Calculated properties

Calculations on W at the coincidence interface of Ir(111) with bcc Ta(110) (lowest-energy site, 1 solute atom per 0.77 nm², 6:5 coincidence of surface unit cells, 19.5° in-plane rotation, Ta strained by 0.8% and -1.3%) with r²SCAN (remark: an idealized interface, with no sites tried inside the Ta) yield a nearest Ir neighbour distance from the W solute of 2.67 Å, a Bader charge of solute W of 1.35 e and a V_Voronoi of the W solute of 14.1 Å³.